First-principles data

We ran HSE06 + Boltzmann transport with a constant relaxation time on γ-AgMgSb (r2SCAN-relaxed structure) (remark: the same calculation in r2SCAN missed its lab check on Hall coefficients for a constant mean free path; without dispersion, so weakly bound layers or chains may lie too far apart; the mean Hall coefficient's sign depends on the scattering that is assumed) and found that its ordinary low-field Hall coefficient RH at 295 K (negative for electrons) is -4.03 ×10⁻¹⁰ m³/C.
We ran LAK + Boltzmann transport with a constant relaxation time on SrPt5 [P6/mmm] (r2SCAN structure) (remark: the same calculation in r2SCAN missed its lab check on Hall coefficients for a constant mean free path; the mean Hall coefficient's sign depends on the scattering that is assumed) and found that its ordinary low-field Hall coefficient RH for B ∥ a at 295 K (negative for electrons) is 0.662 ×10⁻¹⁰ m³/C, its ordinary Hall coefficient R0 in the low-field limit (T = 295 K, H ∥ c, negative for electrons) is 2.58 ×10⁻¹⁰ m³/C and its orientationally averaged weak-field ordinary Hall coefficient at 295 K is 1.30 ×10⁻¹⁰ m³/C.
We ran PBEsol + Boltzmann transport with electron-phonon scattering on Cd3Y [Fm-3m] (remark: the same calculation in r2SCAN missed its lab check on Hall coefficients for a constant mean free path) and found that its ordinary low-field Hall coefficient RH at 295 K (negative for electrons) is -4.51 ×10⁻¹⁰ m³/C and its μ_Hall (T = 295 K, e-ph scattering only) is 32 cm2/V·s.
We ran r2SCAN + SOC + Boltzmann transport with a constant relaxation time on Chevrel phase Mo6LiS8 (r2SCAN-relaxed structure) (remark: the same calculation in r2SCAN missed its lab check on Hall coefficients for a constant mean free path) and found that its ordinary low-field Hall coefficient RH for B ∥ a at 295 K (negative for electrons) is 1.13 ×10⁻¹⁰ m³/C, its ordinary Hall coefficient R0 in the low-field limit (T = 295 K, H ∥ c, negative for electrons) is 0.522 ×10⁻¹⁰ m³/C and its orientationally averaged weak-field ordinary Hall coefficient at 295 K is 0.927 ×10⁻¹⁰ m³/C.
We ran LAK + Boltzmann transport with a constant mean free path on half-Heusler MgCuSb [F-43m] (r2SCAN structure) (remark: the same calculation in r2SCAN missed its lab check) and found that its ordinary low-field Hall coefficient RH at 295 K (negative for electrons) is 3.07 ×10⁻¹⁰ m³/C.
We ran LAK + Boltzmann transport with a constant mean free path on NiTe [R-3m] (r2SCAN-relaxed structure) (remark: the same calculation in r2SCAN missed its lab check; without dispersion, so weakly bound layers or chains may lie too far apart) and found that its ordinary low-field Hall coefficient RH for B ∥ a at 295 K (negative for electrons) is 1.83 ×10⁻¹⁰ m³/C, its ordinary Hall coefficient R0 in the low-field limit (T = 295 K, H ∥ c, negative for electrons) is 2.40 ×10⁻¹⁰ m³/C and its orientationally averaged weak-field ordinary Hall coefficient at 295 K is 2.02 ×10⁻¹⁰ m³/C.
We ran PBEsol + Boltzmann transport with electron-phonon scattering on InHfCu2 [Fm-3m] (remark: the same calculation in r2SCAN missed its lab check on Hall coefficients for a constant mean free path) and found that its ordinary low-field Hall coefficient RH at 295 K (negative for electrons) is -2.81 ×10⁻¹⁰ m³/C and its μ_Hall (T = 295 K, e-ph scattering only) is 22 cm2/V·s.
We ran HSE06 + Boltzmann transport with a constant mean free path on TaReSi [P-62m] (r2SCAN structure) (remark: the same calculation in r2SCAN missed its lab check; the mean Hall coefficient's sign depends on the scattering that is assumed; may not be converged) and found that its ordinary low-field Hall coefficient RH for B ∥ a at 295 K (negative for electrons) is 0.354 ×10⁻¹⁰ m³/C, its ordinary Hall coefficient R0 in the low-field limit (T = 295 K, H ∥ c, negative for electrons) is -1.20 ×10⁻¹⁰ m³/C and its orientationally averaged weak-field ordinary Hall coefficient at 295 K is -0.165 ×10⁻¹⁰ m³/C.
When V3GeC [Cmcm] (relaxed using the r2SCAN functional, a the shortest axis and b the longest) is calculated with LAK + Boltzmann transport with a constant mean free path (remark: the same calculation in r2SCAN missed its lab check; so anisotropic that a polycrystal's value can lie far from the mean), the ordinary low-field Hall coefficient RH for B ∥ a at 295 K (negative for electrons) is -0.816 ×10⁻¹⁰ m³/C, the ordinary Hall coefficient for B ∥ b and ωcτ ≪ 1 at 295 K (RH < 0 for electrons) is -0.074 ×10⁻¹⁰ m³/C, the ordinary Hall coefficient R0 in the low-field limit (T = 295 K, H ∥ c, negative for electrons) is -7.36 ×10⁻¹⁰ m³/C and the orientationally averaged weak-field ordinary Hall coefficient at 295 K is -2.75 ×10⁻¹⁰ m³/C.
We ran LAK + Boltzmann transport with a constant relaxation time on Ti3Pd5 [P4/mmm] (r2SCAN structure) (remark: the same calculation in r2SCAN missed its lab check on Hall coefficients for a constant mean free path; the lattice has imaginary phonons at 295 K in one or more functionals; the mean Hall coefficient's sign depends on the scattering that is assumed; so anisotropic that a polycrystal's value can lie far from the mean) and found that its ordinary low-field Hall coefficient RH for B ∥ a at 295 K (negative for electrons) is -4.14 ×10⁻¹⁰ m³/C, its ordinary Hall coefficient R0 in the low-field limit (T = 295 K, H ∥ c, negative for electrons) is 0.765 ×10⁻¹⁰ m³/C and its orientationally averaged weak-field ordinary Hall coefficient at 295 K is -2.50 ×10⁻¹⁰ m³/C.
We ran HSE06 + Boltzmann transport with a constant relaxation time on NiSi2P3 [Imm2] (r2SCAN structure, axes a < c < b) (remark: the same calculation in r2SCAN missed its lab check on Hall coefficients for a constant mean free path; so anisotropic that a polycrystal's value can lie far from the mean) and found that its ordinary low-field Hall coefficient RH for B ∥ a at 295 K (negative for electrons) is 73.4 ×10⁻¹⁰ m³/C, its ordinary Hall coefficient for B ∥ b and ωcτ ≪ 1 at 295 K (RH < 0 for electrons) is 1.98 ×10⁻¹⁰ m³/C, its ordinary Hall coefficient R0 in the low-field limit (T = 295 K, H ∥ c, negative for electrons) is 3.70 ×10⁻¹⁰ m³/C and its orientationally averaged weak-field ordinary Hall coefficient at 295 K is 26.3 ×10⁻¹⁰ m³/C.
When Ru3YB2 [P6/mmm] (r2SCAN-relaxed structure) is calculated with r2SCAN + SOC + Boltzmann transport with a constant relaxation time (remark: the same calculation in r2SCAN missed its lab check on Hall coefficients for a constant mean free path), the ordinary low-field Hall coefficient RH for B ∥ a at 295 K (negative for electrons) is 1.61 ×10⁻¹⁰ m³/C, the ordinary Hall coefficient R0 in the low-field limit (T = 295 K, H ∥ c, negative for electrons) is -0.221 ×10⁻¹⁰ m³/C and the orientationally averaged weak-field ordinary Hall coefficient at 295 K is 1.00 ×10⁻¹⁰ m³/C.
When tetragonal Mo2B [I4/mcm] (r2SCAN-relaxed structure) is calculated with HSE06 + Boltzmann transport with a constant relaxation time (remark: the same calculation in r2SCAN missed its lab check on Hall coefficients for a constant mean free path; the lattice has imaginary phonons at 295 K in one or more functionals), the ordinary low-field Hall coefficient RH for B ∥ a at 295 K (negative for electrons) is -3.15 ×10⁻¹⁰ m³/C, the ordinary Hall coefficient R0 in the low-field limit (T = 295 K, H ∥ c, negative for electrons) is -1.74 ×10⁻¹⁰ m³/C and the orientationally averaged weak-field ordinary Hall coefficient at 295 K is -2.68 ×10⁻¹⁰ m³/C.
We ran r2SCAN + Boltzmann transport with a constant relaxation time on Cd2Ba3As4 [C2/m] (crystal structure from r²SCAN, cell edges b, c, a in order of increasing length) (remark: this method missed its lab check on Hall coefficients for a constant mean free path; without dispersion, so weakly bound layers or chains may lie too far apart; its Fermi surface is small, so slight doping could change this greatly; it has a gap, or nearly one, in some functional, so may be no metal; a component's sign depends on the scattering that is assumed; so anisotropic that a polycrystal's value can lie far from the mean) and found that its orientationally averaged weak-field ordinary Hall coefficient at 295 K is 139 ×10⁻¹⁰ m³/C.
When Ga2Au [Fm-3m] is calculated with r2SCAN + Boltzmann transport with electron-phonon scattering (remark: this method missed its lab check on Hall coefficients for a constant mean free path), the ordinary low-field Hall coefficient RH at 295 K (negative for electrons) is 1.24 ×10⁻¹⁰ m³/C and the μ_Hall (T = 295 K, e-ph scattering only) is 12 cm2/V·s.
When CuLaSb2 [P4/nmm] (r2SCAN-relaxed structure) is calculated with r2SCAN + SOC + Boltzmann transport with a constant relaxation time (remark: the same calculation in r2SCAN missed its lab check on Hall coefficients for a constant mean free path; without dispersion, so weakly bound layers or chains may lie too far apart; the mean Hall coefficient's sign depends on the scattering that is assumed; so anisotropic that a polycrystal's value can lie far from the mean), the ordinary low-field Hall coefficient RH for B ∥ a at 295 K (negative for electrons) is -7.80 ×10⁻¹⁰ m³/C, the ordinary Hall coefficient R0 in the low-field limit (T = 295 K, H ∥ c, negative for electrons) is 0.905 ×10⁻¹⁰ m³/C and the orientationally averaged weak-field ordinary Hall coefficient at 295 K is -4.90 ×10⁻¹⁰ m³/C.
When Lu2Au [Pnma] (r2SCAN structure, axes b < a < c) is calculated with HSE06 + Boltzmann transport with a constant relaxation time (remark: the same calculation in r2SCAN missed its lab check on Hall coefficients for a constant mean free path; the mean Hall coefficient's sign depends on the scattering that is assumed), the ordinary low-field Hall coefficient RH for B ∥ a at 295 K (negative for electrons) is 12.4 ×10⁻¹⁰ m³/C, the ordinary Hall coefficient for B ∥ b and ωcτ ≪ 1 at 295 K (RH < 0 for electrons) is -27.7 ×10⁻¹⁰ m³/C, the ordinary Hall coefficient R0 in the low-field limit (T = 295 K, H ∥ c, negative for electrons) is 7.29 ×10⁻¹⁰ m³/C and the orientationally averaged weak-field ordinary Hall coefficient at 295 K is -2.65 ×10⁻¹⁰ m³/C.
When rutile NbO2 [P42/mnm] (r2SCAN structure) is calculated with PBEsol + Boltzmann transport with a constant mean free path (remark: the same calculation in r2SCAN missed its lab check; the lattice has imaginary phonons at 295 K in one or more functionals; so anisotropic that a polycrystal's value can lie far from the mean), the ordinary low-field Hall coefficient RH for B ∥ a at 295 K (negative for electrons) is -1.67 ×10⁻¹⁰ m³/C, the ordinary Hall coefficient R0 in the low-field limit (T = 295 K, H ∥ c, negative for electrons) is 0.382 ×10⁻¹⁰ m³/C and the orientationally averaged weak-field ordinary Hall coefficient at 295 K is -0.988 ×10⁻¹⁰ m³/C.
We ran r2SCAN + SOC + Boltzmann transport with a constant mean free path on Ti2ZrO [Cmmm] (structure optimized with r2SCAN, axes chosen so that b > a > c) (remark: the same calculation in r2SCAN missed its lab check; the mean Hall coefficient's sign depends on the scattering that is assumed) and found that its ordinary low-field Hall coefficient RH for B ∥ a at 295 K (negative for electrons) is 0.951 ×10⁻¹⁰ m³/C, its ordinary Hall coefficient for B ∥ b and ωcτ ≪ 1 at 295 K (RH < 0 for electrons) is 1.01 ×10⁻¹⁰ m³/C, its ordinary Hall coefficient R0 in the low-field limit (T = 295 K, H ∥ c, negative for electrons) is -2.35 ×10⁻¹⁰ m³/C and its orientationally averaged weak-field ordinary Hall coefficient at 295 K is -0.129 ×10⁻¹⁰ m³/C.
We ran r2SCAN + Boltzmann transport with electron-phonon scattering on Ni3Mo [Pmmn] (a < c < b) (remark: this method missed its lab check on Hall coefficients for a constant mean free path; so anisotropic that a polycrystal's value can lie far from the mean) and found that its ordinary low-field Hall coefficient RH for B ∥ a at 295 K (negative for electrons) is 2.42 ×10⁻¹⁰ m³/C, its ordinary Hall coefficient for B ∥ b and ωcτ ≪ 1 at 295 K (RH < 0 for electrons) is 0.442 ×10⁻¹⁰ m³/C, its ordinary Hall coefficient R0 in the low-field limit (T = 295 K, H ∥ c, negative for electrons) is 0.677 ×10⁻¹⁰ m³/C, its orientationally averaged weak-field ordinary Hall coefficient at 295 K is 1.18 ×10⁻¹⁰ m³/C and its Hall mobility μH limited by electron-phonon scattering (T = 295 K, from orientationally averaged quantities) is 5.5 cm2/V·s.
We ran HSE06 + Boltzmann transport with a constant relaxation time on In11Sr3 [Immm] (relaxed using the r2SCAN functional, a the shortest axis and c the longest) (remark: the same calculation in r2SCAN missed its lab check on Hall coefficients for a constant mean free path; a component's sign depends on the scattering that is assumed) and found that its ordinary low-field Hall coefficient RH for B ∥ a at 295 K (negative for electrons) is 5.11 ×10⁻¹⁰ m³/C, its ordinary Hall coefficient for B ∥ b and ωcτ ≪ 1 at 295 K (RH < 0 for electrons) is 5.79 ×10⁻¹⁰ m³/C, its ordinary Hall coefficient R0 in the low-field limit (T = 295 K, H ∥ c, negative for electrons) is 1.45 ×10⁻¹⁰ m³/C and its orientationally averaged weak-field ordinary Hall coefficient at 295 K is 4.12 ×10⁻¹⁰ m³/C.
When Lu4NiGa12 [Im-3m] (r2SCAN structure) is calculated with r2SCAN + SOC + Boltzmann transport with a constant relaxation time (remark: the same calculation in r2SCAN missed its lab check on Hall coefficients for a constant mean free path; the mean Hall coefficient's sign depends on the scattering that is assumed), the ordinary low-field Hall coefficient RH at 295 K (negative for electrons) is -5.70 ×10⁻¹⁰ m³/C.
When InLa2Ge2 [P4/mbm] (r2SCAN-relaxed structure) is calculated with r2SCAN + Boltzmann transport with a constant relaxation time (remark: this method missed its lab check on Hall coefficients for a constant mean free path; the mean Hall coefficient's sign depends on the scattering that is assumed; so anisotropic that a polycrystal's value can lie far from the mean), the ordinary low-field Hall coefficient RH for B ∥ a at 295 K (negative for electrons) is -2.90 ×10⁻¹⁰ m³/C, the ordinary Hall coefficient R0 in the low-field limit (T = 295 K, H ∥ c, negative for electrons) is 5.12 ×10⁻¹⁰ m³/C and the orientationally averaged weak-field ordinary Hall coefficient at 295 K is -0.229 ×10⁻¹⁰ m³/C.
When β-ZrSi [Cmcm] (structure optimized with r2SCAN, axes chosen so that b > a > c) is calculated with LAK + Boltzmann transport with a constant mean free path (remark: the same calculation in r2SCAN missed its lab check; a component's sign depends on the scattering that is assumed), the ordinary low-field Hall coefficient RH for B ∥ a at 295 K (negative for electrons) is -12.2 ×10⁻¹⁰ m³/C, the ordinary Hall coefficient for B ∥ b and ωcτ ≪ 1 at 295 K (RH < 0 for electrons) is -0.029 ×10⁻¹⁰ m³/C, the ordinary Hall coefficient R0 in the low-field limit (T = 295 K, H ∥ c, negative for electrons) is -18.3 ×10⁻¹⁰ m³/C and the orientationally averaged weak-field ordinary Hall coefficient at 295 K is -10.2 ×10⁻¹⁰ m³/C.
We ran r2SCAN + Boltzmann transport with electron-phonon scattering on ScGe2 [Cmcm] (unit cell chosen so that c < a < b) (remark: this method missed its lab check on Hall coefficients for a constant mean free path; so anisotropic that a polycrystal's value can lie far from the mean) and found that its ordinary low-field Hall coefficient RH for B ∥ a at 295 K (negative for electrons) is 0.321 ×10⁻¹⁰ m³/C, its ordinary Hall coefficient for B ∥ b and ωcτ ≪ 1 at 295 K (RH < 0 for electrons) is -0.039 ×10⁻¹⁰ m³/C, its ordinary Hall coefficient R0 in the low-field limit (T = 295 K, H ∥ c, negative for electrons) is 1.71 ×10⁻¹⁰ m³/C, its orientationally averaged weak-field ordinary Hall coefficient at 295 K is 0.664 ×10⁻¹⁰ m³/C and its Hall mobility μH limited by electron-phonon scattering (T = 295 K, from orientationally averaged quantities) is 3.5 cm2/V·s.
When PdY [Cmcm] (a < c < b) is calculated with RPBE + Boltzmann transport with electron-phonon scattering (remark: the same calculation in r2SCAN missed its lab check on Hall coefficients for a constant mean free path; so anisotropic that a polycrystal's value can lie far from the mean; the functionals disagree on the Hall coefficient's sign), the ordinary low-field Hall coefficient RH for B ∥ a at 295 K (negative for electrons) is -0.560 ×10⁻¹⁰ m³/C, the ordinary Hall coefficient for B ∥ b and ωcτ ≪ 1 at 295 K (RH < 0 for electrons) is 0.377 ×10⁻¹⁰ m³/C, the ordinary Hall coefficient R0 in the low-field limit (T = 295 K, H ∥ c, negative for electrons) is -0.905 ×10⁻¹⁰ m³/C, the orientationally averaged weak-field ordinary Hall coefficient at 295 K is -0.363 ×10⁻¹⁰ m³/C and the Hall mobility μH limited by electron-phonon scattering (T = 295 K, from orientationally averaged quantities) is 2.5 cm2/V·s.
When Pd2Ca3 [R-3] (r2SCAN-relaxed structure) is calculated with r2SCAN + SOC + Boltzmann transport with a constant relaxation time (remark: the same calculation in r2SCAN missed its lab check on Hall coefficients for a constant mean free path; a component's sign depends on the scattering that is assumed), the ordinary low-field Hall coefficient RH for B ∥ a at 295 K (negative for electrons) is -3.17 ×10⁻¹⁰ m³/C, the ordinary Hall coefficient R0 in the low-field limit (T = 295 K, H ∥ c, negative for electrons) is -11.3 ×10⁻¹⁰ m³/C and the orientationally averaged weak-field ordinary Hall coefficient at 295 K is -5.90 ×10⁻¹⁰ m³/C.
When Ni2Ge [P63/mmc] (r2SCAN structure) is calculated with r2SCAN + SOC + Boltzmann transport with a constant relaxation time (remark: the same calculation in r2SCAN missed its lab check on Hall coefficients for a constant mean free path; the lattice has imaginary phonons at 295 K in one or more functionals), the ordinary low-field Hall coefficient RH for B ∥ a at 295 K (negative for electrons) is 0.512 ×10⁻¹⁰ m³/C, the ordinary Hall coefficient R0 in the low-field limit (T = 295 K, H ∥ c, negative for electrons) is 1.79 ×10⁻¹⁰ m³/C and the orientationally averaged weak-field ordinary Hall coefficient at 295 K is 0.937 ×10⁻¹⁰ m³/C.
We ran r2SCAN + SOC + Boltzmann transport with a constant relaxation time on Ni2SrGe2 [I4/mmm] (r2SCAN-relaxed structure) (remark: the same calculation in r2SCAN missed its lab check on Hall coefficients for a constant mean free path) and found that its ordinary low-field Hall coefficient RH for B ∥ a at 295 K (negative for electrons) is 1.83 ×10⁻¹⁰ m³/C, its ordinary Hall coefficient R0 in the low-field limit (T = 295 K, H ∥ c, negative for electrons) is 0.253 ×10⁻¹⁰ m³/C and its orientationally averaged weak-field ordinary Hall coefficient at 295 K is 1.30 ×10⁻¹⁰ m³/C.
When AuTlSb [Pna21] (r2SCAN structure, axes c < a < b) is calculated with LAK + Boltzmann transport with a constant relaxation time (remark: the same calculation in r2SCAN missed its lab check on Hall coefficients for a constant mean free path; without dispersion, so weakly bound layers or chains may lie too far apart; so anisotropic that a polycrystal's value can lie far from the mean), the ordinary low-field Hall coefficient RH for B ∥ a at 295 K (negative for electrons) is 30.3 ×10⁻¹⁰ m³/C, the ordinary Hall coefficient for B ∥ b and ωcτ ≪ 1 at 295 K (RH < 0 for electrons) is 19.4 ×10⁻¹⁰ m³/C, the ordinary Hall coefficient R0 in the low-field limit (T = 295 K, H ∥ c, negative for electrons) is 25.6 ×10⁻¹⁰ m³/C and the orientationally averaged weak-field ordinary Hall coefficient at 295 K is 25.1 ×10⁻¹⁰ m³/C.
When PtTe [R-3m] (r2SCAN-relaxed structure) is calculated with LAK + Boltzmann transport with a constant mean free path (remark: the same calculation in r2SCAN missed its lab check; without dispersion, so weakly bound layers or chains may lie too far apart), the ordinary low-field Hall coefficient RH for B ∥ a at 295 K (negative for electrons) is 1.65 ×10⁻¹⁰ m³/C, the ordinary Hall coefficient R0 in the low-field limit (T = 295 K, H ∥ c, negative for electrons) is 2.12 ×10⁻¹⁰ m³/C and the orientationally averaged weak-field ordinary Hall coefficient at 295 K is 1.80 ×10⁻¹⁰ m³/C.
We ran PBEsol + Boltzmann transport with a constant mean free path on ZnNi3La3 [Cmcm] (relaxed using the r2SCAN functional, a the shortest axis and c the longest) (remark: the same calculation in r2SCAN missed its lab check; a component's sign depends on the scattering that is assumed) and found that its ordinary low-field Hall coefficient RH for B ∥ a at 295 K (negative for electrons) is -4.32 ×10⁻¹⁰ m³/C, its ordinary Hall coefficient for B ∥ b and ωcτ ≪ 1 at 295 K (RH < 0 for electrons) is 0.393 ×10⁻¹⁰ m³/C, its ordinary Hall coefficient R0 in the low-field limit (T = 295 K, H ∥ c, negative for electrons) is -2.22 ×10⁻¹⁰ m³/C and its orientationally averaged weak-field ordinary Hall coefficient at 295 K is -2.05 ×10⁻¹⁰ m³/C.